- ordered Zn0.2Cd0.8S0.2Se0.8 [Imm2, no. 44], +3% shear, axes [100] and [010]: HSE theoretical band gap 1.60 eV
- TiCu3 [I4/mmm, no. 139], lattice parameters set to TiAl3 values: DFT-LDA theoretical band gap 0.00 eV